{"compound": "bcc W Σ3 (112)[1-10] coherent twin boundary with Al at the boundary", "system": "on W sites, solute coverage 8.13 atoms/nm²", "method": "PBEsol + Landauer transport", "remark": "the same calculation in r2SCAN missed its lab check on pure metals' clean boundaries; may not be converged", "RA_doped − RA_clean [fΩ m²]": 0.643, "Sharvin-corrected specific resistance [fΩ m²]": 1.61, "mean reflection coefficient for electrons [%]": 59.7, "Landauer–Büttiker conductance per unit area [×10¹⁵ S/m²]": 0.3714}
{"compound": "a single Cu adatom on Cu(100) with Sn in a quarter of its top layer", "method": "transition-state theory on RPBE with r2SCAN+rVV10's prefactor", "remark": "not checked against measurements; the adatom is partly embedded, or the surface buckles under it; the added element's arrangement is assumed; the prefactor is assumed, and may be tenfold off", "per-path rate constant for adatom exchange with a surface atom at 25 °C [s⁻¹]": 4e+07, "per-path rate constant for adatom exchange with a surface atom at 100 °C [s⁻¹]": 4.4e+08, "per-path rate constant for adatom exchange with a surface atom at 250 °C [s⁻¹]": 6.8e+09, "per-path rate constant for adatom exchange with a surface atom at 400 °C [s⁻¹]": 3.1e+10}
{"compound": "the aqueous cleavage of the Si-O bond of Si(CH2CH2CF3)(OH)2-OSiH3 (a cluster model of a low-k film or a silane's monolayer) by HF with H3O⁺", "system": "3 further explicit waters, etchant at 1 mol/L, its parts already together, associative path", "method": "LC-ωPBE-D3(BJ)/SMD//B3LYP-D4", "remark": "this method missed its lab check; the change with temperature is unreliable", "log₁₀(k_TST/s⁻¹) per bond (80 °C, [preassociated etchant] = 1 M)": -0.3}
{"compound": "hafnium oxide (HfO₂)", "space_group": "#29", "system": "scandium dopant on a hafnium site, total spin moment of 1 μB in the 0 charge state and 0 μB in the -1 charge state", "method": "HISS", "remark": "the same atoms are lower as another defect; this method missed its lab check", "(0/-) defect level above the top of the valence band [eV]": 1.26, "(0/-) defect level below the bottom of the conduction band [eV]": 5.71}
{"compound": "NiSi", "space_group": "Pnma", "system": "randomly placed S atoms on Si sites, 3.1 per 100 lattice sites, or 6% of the Si sites, atoms at rest, averaged over directions", "method": "PBEsol + Kubo-Greenwood", "residual electrical resistivity [μΩ-cm]": 37.0, "ratio of residual resistivity ρ0 to defect content [μΩ cm per % of sites]": 12}
{"compound": "the aqueous equilibrium [Rh(H2O)6]³⁺ + C2H2N3⁻ ⇌ [Rh(C2H3N3)(OH)(H2O)4]²⁺ + H2O", "system": "ligand, in any protonation state: 1,2,4-triazole", "method": "r2SCAN-D4/SMD//B3LYP-D4 with 12 explicit outer waters", "remark": "the same calculation in ωB97M-V/SMD missed its lab check; the method's mean absolute error on like measurements is 2.9 log units", "log₁₀ K_bind (25 °C)": 17.8}
{"compound": "free-standing 2H-WSe₂ monolayer with P at the W site", "method": "dielectric-dependent range-separated hybrid r2SCAN", "remark": "such values missed their lab check", "(+/0) defect level above the top of the valence band [eV]": 0.44, "(+/0) defect level below the bottom of the conduction band [eV]": 2.13, "CTL (+1/0) w.r.t. vacuum [eV]": -5.32, "(0/-) defect level above the top of the valence band [eV]": 1.33, "(0/-) defect level below the bottom of the conduction band [eV]": 1.25, "CTL (0/-1) w.r.t. vacuum [eV]": -4.44}
{"compound": "zinc blende GaP", "space_group": "#216", "system": "titanium dopant on a gallium site, total spin moment of 1 μB in the 0 charge state and 2 μB in the -1 charge state", "method": "HISS", "remark": "such values missed their lab check", "photoluminescence linewidth at 0 K for recombination of a conduction-band electron with the defect in charge state 0 [eV]": 0.14, "PL band width W(0 K) for hole capture by the -1 state [eV]": 0.15}
{"compound": "monoclinic ZrO₂", "system": "gallium dopant on a zirconium site paired with a silicon dopant on a zirconium site, charge -1, C1 symmetry, local vibrational mode: the 2nd highest of 3", "method": "DFT (r2SCAN)", "remark": "its lab check passed, but had no case like this", "vibrational frequency in the harmonic approximation [cm^-1]": 869, "harmonic frequency with the defect's ²⁸Si replaced by ³⁰Si [cm^-1]": 861}
{"compound": "Ta at the CSL interface of Ru(0001) with two graphene layers", "system": "preferred site, 1 solute/0.82 nm², 13:16 surface cells, twisted by 13.9°, graphene strained by -1% and -1% in plane", "method": "r2SCAN+rVV10", "remark": "an idealized interface, with no sites tried inside the graphene", "minimum Ta-C distance from the solute [Å]": 2.45, "minimum Ta-Ru distance from the solute [Å]": 2.70, "net Bader charge of the Ta solute [e]": 1.40, "magnetic moment of the Ta solute (Hirshfeld) [μB]": 0.00, "atomic volume of the Ta solute (Voronoi) [Å^3]": 14.3}
{"compound": "amorphous InGaZnO_x (In/Ga/Zn molar ratio 3/1/1)", "system": "O atom (bonded to 1 In and 2 Zn; 3.44 Å from the defect) at interstitial H (charge -1; as a hydroxyl; nearest metals Ga at 2.6 Å, Ga at 2.7 Å, In at 2.7 Å, In at 2.8 Å and In at 3.2 Å)", "method": "DFT (r2SCAN)", "remark": "such values missed their lab check; a learned potential made the glass; metals trap two of the electrons, and in HSE06 such forms are almost never as stable as charge +1", "NQCC C_Q for ¹⁷O [MHz]": 5.03, "electric field gradient asymmetry parameter": 0.45}
{"compound": "SiH3Cl adsorbed on Si-terminated PtSi(011) (axes b < a < c) precovered with 17.7 Pt per nm²", "system": "1.58 nm² cell", "method": "RPBE//rev-vdW-DF2", "remark": "the same calculation in rev-vdW-DF2 missed its lab check on clean surfaces; an adsorbed state may be short-lived; it may split as it lands; it binds differently on the clean surface", "change in adsorbate binding energy from the clean surface (positive = weakened, negative = strengthened) [eV]": 0.02}
{"compound": "aqueous cleavage of the Si-O bond of Si(OH)3-OB(OH)3⁻ (a cluster model of borosilicate glass) by H3PO4 with H3O⁺", "system": "3 extra explicit H2O, [preassociated etchant] = 1 M, associative mechanism", "method": "r2SCAN-D4/SMD//B3LYP-D4", "remark": "this method missed its lab check", "ΔG‡ at 25 °C (maximum rise in G from the reactants or any prior minimum) [kJ/mol]": 58.6, "log₁₀(k_TST/s⁻¹) per bond (25 °C, [preassociated etchant] = 1 M)": 2.5}
{"compound": "amorphous InGaZnO_x (In/Ga/Zn molar ratio 2/1/2)", "system": "O atom (bonded to 2 In and 1 Ga at 1.84 to 2.18 Å), sample 5, generated by quenching, no defect introduced", "method": "LAK on r2SCAN geometries", "remark": "such values missed their lab check; a learned potential made the glass", "NQCC C_Q for ¹⁷O [MHz]": 4.50}
{"compound": "Ru", "space_group": "Fm-3m", "system": "in tension along [110], other stresses relaxed", "method": "DFT (r2SCAN)", "remark": "this method missed its lab check; in r2SCAN an instability sets in before the peak", "ideal tensile strength σ_ideal at the first Cauchy stress maximum [GPa]": 39.9, "σ_ideal/E": 0.078}
{"compound": "epi-Si₀.₅Ge₀.₅ on (001) Si with no strain relaxation", "system": "Si vacancy (charge -2; 0.7 Å into the Si0.5Ge0.5 from the interface; nearest its centre are Si at 1.7 Å, Ge at 2.0 Å and Si at 2.0 Å) in a stack", "method": "PBEsol on HSE06 geometries", "remark": "atoms' shifts narrowly missed their lab check; one small model of the interface", "defect-induced initial-state Ge 2p core-level shift for one atom 4.4 Å from the defect center [eV]": -0.39}
{"compound": "amorphous InGaZnO_x (In/Ga/Zn molar ratio 1/3/6)", "system": "O atom (neighbours Ga at 1.82 Å (which has 4 O), Ga at 1.83 Å (3 O), Zn at 2.08 Å (4 O); 2.69 Å from the defect) at an O vacancy holding one H (charge +1; as H on metal; the missing O was bonded to 2 Ga and 1 Zn; nearest metals Ga at 1.8 Å, Ga at 1.8 Å, Zn at 2.6 Å, Zn at 3.2 Å and Ga at 3.4 Å)", "method": "r2SCAN ΔSCF", "remark": "not checked against measurements; a learned potential made the glass; without the cell's charged background, about 0.2 eV higher per unit of positive charge", "O 1s core-level binding energy shift relative to the O average in the defect-free film [eV]": 0.93}
{"compound": "Si dangling bond backed by two Si and one O, with the dangling-bond Si swapped for B, near the HfSiO₄ interface on Si(001)", "system": "0.7 Å into the silicon from its upper (001) interface with HfSiO₄ (interface 1)", "method": "DFT (r2SCAN)", "remark": "one site in one model; a metastable level in HSE06; a nearby site is lower; a lower state of another sort isn't counted; includes a wider rearrangement of the stack; the carrier is trapped on other atoms nearby; the same calculation in HSE06 missed its lab check", "energy of the +1/0 charge transition level above the valence-band maximum of silicon [eV]": 0.44}
{"compound": "amorphous SiO₂ surface with a coverage of 4.1 OH/nm²", "system": "etch step (*O)3SiF + HCl(g) + NH3(g) → (*O)2SiClF + *OH + NH3(g) (HCl breaking the Si-O back bond, with NH3 as the proton's relay), Si center, neighbors before reaction F (1.58 Å), O (1.60 Å), O (1.61 Å) and O (1.63 Å), scission of the 1.63 Å bond, 1.45 nm² cell", "method": "HSE06-D3(BJ)//r2SCAN+rVV10", "remark": "r2SCAN+rVV10 missed its lab check on barriers; a higher saddle may lie on the way; one patch of a glass that a learned potential made; one site of one small amorphous model; the reference surface relaxed to a lower form; the saddle covers only a later part of the step; the surface is metastable, as it has a lower form", "transition-state energy relative to the separated reactants [eV]": -0.14}
{"compound": "Si DB (N_3 back-bonds) with added Br near the SiO₂/Si₃N₄ interface", "system": "6.8 Å from interface 1 on the amorphous Si₃N₄ side", "method": "hybrid DFT (HSE06)", "remark": "one site in one model; the site was built around H, so may be tight; a lower structure may be missing; not checked against measurements", "binding energy of Br relative to a free Br atom (positive if bound), charge state +1 before and after binding [eV]": -0.65, "bromine binding energy (positive when bound, relative to the free atom) for a midgap Fermi level in amorphous Si₃N₄ [eV]": 1.16, "E_bind of Br (isolated-atom reference, positive = stable against loss of the atom), EF at the amorphous Si₃N₄ CBM [eV]": 1.42}
{"compound": "α-quartz GeO₂", "system": "nitrogen dopant on an oxygen site paired with an yttrium dopant on a germanium site, charge +1, spin 1/2, about C1 symmetry, nucleus: Ge with 3 O at 1.73 to 1.79 Å and 1 N at 1.89 Å, part of the defect, 1.89 Å from the atom with the most spin", "method": "hybrid DFT (HSE06)", "remark": "a lower, rearranged state exists", "germanium-73 quadrupole coupling constant (QCC) [MHz]": 27.2, "asymmetry parameter η": 0.78, "atomic spin population (Voronoi partitioning) [electrons]": 0.002, "s-orbital spin population in the atom's PAW sphere [electrons]": -0.006, "atomic p spin population ρp (PAW sphere) [electrons]": -0.007, "d contribution to the site's PAW-sphere spin magnetisation [electrons]": 0.005}
{"compound": "4H-SiC", "space_group": "P63mc", "system": "Ge on Si's site next to vanadium (V, which isn't a vacancy) on Si's site, 4H polytype, charge 0, spin 1/2, on the hexagonal site of Si and the quasi-cubic site of Si, about Cs symmetry, nucleus: Si with 4 C at 1.86 to 1.89 Å, 3.13 Å from the atom with the most spin, mean of 2 alike", "method": "hybrid DFT (HSE06)", "remark": "the isotropic part lacks core polarization", "²⁹Si A-tensor principal component of least magnitude [MHz]": -21.4, "intermediate-magnitude principal value of the ²⁹Si hyperfine tensor [MHz]": -21.8, "²⁹Si A-tensor eigenvalue of greatest magnitude [MHz]": -26.4}
{"compound": "tetragonal (P42/nmc) Hf0.5Zr0.5O2 with Gd on 6.25% of the cation sites, Si on 3.12% of the cation sites and compensating vacancies on 1.56% of the O sites", "system": "stress-free, one quasi-random Zr15Hf14Gd2SiO63 cell", "method": "DFT (PBEsol)", "remark": "not checked against measurements", "orientationally averaged ε∞": 5.26}
{"compound": "Si0.5Ge0.5(100)-(2×1), with one Cl on each dimer atom", "system": "etch step (*Si)GeCl3 → *SiCl + GeCl2(g) (GeCl2 leaving; once the site has reacted with 2 Cl2), at the Ge that starts bonded to Cl at 2.18, Cl at 2.18, Cl at 2.20, Cl at 2.77 and Si at 2.53 Å, whose 2.18 Å bond breaks, whose 2.53 Å bond breaks, 1.22 nm² cell", "method": "HSE06-D3(BJ)//r2SCAN+rVV10", "remark": "r2SCAN+rVV10 missed its lab check on barriers; a lower path may exist; includes the strain of a crowded layer; one random arrangement of the alloy", "energy barrier [eV]": 0.42}